With LAK on r2SCAN geometries, we obtain for a Zn atom (neighbours O at 1.97, 2.00 and 2.08 Å; H at 1.66 Å; nearest metal Zn at 3.00 Å; 1.66 Å from the defect) at an O vacancy holding one H (charge -1; as H on metal; the missing O was bonded to 1 In, 1 Ga and 2 Zn; nearest metals Ga at 1.5 Å, Zn at 1.9 Å, In at 2.0 Å, Zn at 2.7 Å and Zn at 2.8 Å) in amorphous In-Ga-Zn-O (In:Ga:Zn = 5:1:6) (remark: such values missed their lab check; a learned potential made the glass; it may ionize in a larger cell; metals trap two of the electrons, and in HSE06 such forms are almost never as stable as charge +1) a ⁶⁷Zn quadrupolar coupling constant C_Q of 7.0 MHz and an asymmetry parameter η of the electric field gradient tensor of 0.14.
Calculations on Cd-doped SiGe (F-43m, 3.7×10²⁰ cm⁻³, 1.56% of Si sites substituted) (neutral dopants arranged periodically in an ordered alloy, cell fixed to the undoped r2SCAN cell) with r²SCAN (remark: not checked against measurements) yield a direction-averaged linear strain of the lattice at zero stress of 0.128 %, a relative change in lattice parameter per unit dopant concentration of 3.49 Å3 and a calculated change in E_g due only to the lattice strain from the dopants of 0.006 eV.
Calculations on the tin-zirconium pair (SnSi–ZrSi) in quartz (silicon(IV) oxide) (space group P3_221, #154) (charge +1, spin 1/2, about C1 symmetry, nucleus: O with 1 Si at 1.61 Å and 1 Zr at 1.89 Å, 2.55 Å from the atom with the most spin) with HSE06 yield an isotropic ¹⁷O HFCC of -5.98 MHz, an anisotropic ¹⁷O hyperfine coupling constant b (A∥ = a + 2b) of -6.06 MHz, a quadrupolar coupling constant χ of oxygen-17 of -2.77 MHz, a η_Q of 0.33, a Voronoi spin population of the atom of 0.032 electrons and an integrated s spin density inside the atomic PAW sphere of 0.001 electrons.
Calculations on an O atom (bonded to 2 Ga and 1 Zn; 3.94 Å from the defect) at an O vacancy (charge +2; the missing O was bonded to 2 Ga and 1 Zn; nearest metals Ga at 2.2 Å, Zn at 2.5 Å, Ga at 2.9 Å, Ga at 3.0 Å and Ga at 3.2 Å) in amorphous In-Ga-Zn-O (In:Ga:Zn = 1:4:1) with r²SCAN (remark: not checked against measurements; a learned potential made the glass; includes a lasting rearrangement of the glass; without the cell's charged background, about 0.2 eV higher per unit of positive charge; with the core hole its sign may differ) yield an initial-state ΔBE(O 1s) vs. the O mean in the defect-free film of -0.44 eV and an initial-state chemical shift of the O 1s XPS binding energy from the same atom's defect-free value of -0.14 eV.
With B3LYP-D4/C-PCM, we obtain for aqueous Al-O scission with HF as the etching species (AlF2(H2O)-OAl(OH)2(H2O) cluster for Al2O3) (3 additional explicit H₂O, etchant at 1 mol L⁻¹, path starting with binding of the new group at the metal center) (remark: this method missed its lab check; the metal has fewer neighbors than in many solids, so may react far more easily than its film; the metal may hold too few waters; ωB97M-V's barriers on metals are below measured ones; forms with a further bridge, which can be much lower, were left out) a Gibbs free energy rise ΔG (25 °C, between the two barrier-defining points of ωB97M-V) of 35.7 kJ/mol.
Calculations on an interstitial zinc atom (Zn_i) in wurtzite aluminium nitride (space group P6_3mc, #186) (electrically neutral) with HSE06 (partly with r2SCAN force constants) + T-matrix (remark: not checked against measurements) yield a ν_res, lowest resonant scattering frequency of phonons, sharp or broad, from phase shifts of 2.5 THz.
With ωB97M-V/SMD//B3LYP-D4, we obtain for the aqueous cleavage of the Si-Si bond of Si(OH)3-SiH2BH3⁻ (a cluster model of boron-doped silicon) by water (3 further explicit waters, in pure water, associative path) (remark: this method missed its lab check) a ΔG‡(25 °C, largest rise from reactants or any earlier minimum) of 159.7 kJ/mol and a log10 of the pseudo-first-order Eyring rate constant per bond in s⁻¹ at 25 °C in pure water of -15.2.
With rev-vdW-DF2, we obtain for the reaction SiH3CH3* → CH3* + SiH3* on Ni-terminated δ-Ni2Si(100) (axes b < a < c) precovered with 5.7 CO per nm² (surface cell area 1.05 nm²) (remark: this method missed its lab check on clean surfaces' barriers; the layer rearranges into a higher form than its reference, and a lower one may exist; only an estimate, as no saddle converged; the clean surface's value is doubtful) a transition-state destabilisation relative to the clean surface, both energies referenced to the gas (positive = less stable) of 1.29 eV.
Calculations on Ga on Zn's site next to a vacancy of Zn in wurtzite ZnO (space group P63mc) (in its lowest form at each charge) with DD-r2SCAN (remark: its two charges lie on unlike sites or axes; not checked against measurements) yield a charge-state transition level (−1/0) referenced to the VBM of 1.30 eV, a d(E_T − E_V)/dp, 0/-1 level of -8 meV/GPa and a pressure coefficient of E_C − ε(0/-1) of 24 meV/GPa.
With r²SCAN, we obtain for Be substituting for Ta in amorphous Ta50Si20N30 (averaged over sites) (remark: not checked against measurements; a learned potential made the glass) an E_f of the substitutional defect relative to bulk Be and bulk Ta of 1.19 eV.
Calculations on the band of the bend of OH bonded to two Zn (mixed with the bend of OH bonded to Ga and In; the lower in wavenumber of 2 such; one mode per cell) at the reacting site after the step O-SiH2(NEt2)* + H2O → O-SiH2(OH)* + HNEt2 (earlier: SiH2(NEt2)2 binds at O-H and loses NEt2 as HNEt2) on amorphous InGaZnO4 with 6.9 OH/nm² (cell area 1.2 nm²) with r2SCAN+rVV10 (remark: not checked against measurements; one small patch, and a learned potential made the glass; the product may have lower forms) yield an absolute IR intensity A per cell (E-field perpendicular to the surface) of 7.3 km/mol.
With HSE06, we obtain for the lithium-hydrogen pair (Li_Ga–H_i) in wurtzite gallium mononitride (space group P6_3mc, #186) (lowest-energy configuration for each charge state) (remark: not checked against measurements) a formation energy change ΔE_form of the defect in charge state 0 for a -1.5% hydrostatic change in cell volume of 88 meV, a formation energy change ΔE_form of the defect in charge state 0 for a +1.5% hydrostatic change in cell volume of -96 meV, a strain-induced shift in formation energy under -2% in-plane biaxial strain on (001), charge state q = 0 of 131 meV, a strain-induced shift in formation energy under +2% in-plane biaxial strain on (001), charge state q = 0 of -201 meV, a formation enthalpy change of the defect in charge state 0 with uniaxial loading along [100] to -1% strain, preferred orientation of 10 meV and a formation enthalpy change of the defect in charge state 0 with uniaxial loading along [100] to +1% strain, preferred orientation of -53 meV.
Calculations on the etch step (*Si)(*SiH)SiBr2 + Br(g) → (*SiH)SiBr3 + *Si• (Br• breaking the Si-Si back bond; once the site has reacted with 1 HBr) on Si(110) terminated with one H per outermost Si atom (1.25 nm² surface cell) with r2SCAN+rVV10 (remark: without the halogen atom's spin-orbit coupling) yield a zero-point vibrational energy correction to the reaction energy, separated reactants to product of 0.03 eV.
With ωB97M-V/SMD//B3LYP-D4, we obtain for the first transition state in the aqueous cleavage of the Si-Si bond of SiH(OH)2-SiH3 (a cluster model of silicon) by water (helped by NH3) (3 further explicit waters, etchant at 1 mol/L, associative path; at this point: Si-O forms) a Wiberg bond order between the central Si and the leaving Si of 0.93, an intrinsic atomic orbital (IAO) charge on the Si center of 1.21 e, an IAO atomic charge on the departing Si atom of 0.33 e and a WBI of the forming Si–O bond of 0.18.
With PBEsol on HSE06 geometries, we obtain for the aluminum-silicon pair (AlSi–SiHf) in hafnon (hafnium(IV) silicate) (charge -2, spin 1/2, about C1 symmetry, nucleus: O with 2 Si at 1.65 to 1.77 Å and 1 Hf at 2.25 Å, 1.77 Å from the atom with the most spin) an isotropic ¹⁷O HFCC of -15.9 MHz, an anisotropic ¹⁷O hyperfine coupling constant b (A∥ = a + 2b) of -5.64 MHz, a quadrupolar coupling constant χ of oxygen-17 of 3.79 MHz and a Voronoi spin population of the atom of 0.032 electrons.
Calculations on the boron-carbon pair (BSi–CSi) in beta-trisilicon tetranitride (space group P6_3/m, #176) (net magnetization 2 μB (q = +1), 1 μB (q = 0), metastable geometry for q = 0) with r²SCAN (remark: from an extrapolated curve; such values missed their lab check) yield a Franck–Condon energy E_FC in final charge state +1, from the ground-state geometry of initial charge state 0 of 0.72 eV and an electron–phonon coupling strength (Huang–Rhys factor) in charge state +1, from the geometry of charge state 0 of 11.